Calculated properties

r²SCAN+rVV10 run on Rb2LiVO4 [Cmc21] finished: mass density = 3.69 g/cm³, energy relative to the most stable decomposition products = -19 meV/atom, atomisation energy per atom = 4.92 eV atom⁻¹
r2SCAN run on BaLaF5 [R3m] finished: mass density = 5.74 g/cm³, atomisation energy per atom = 5.80 eV atom⁻¹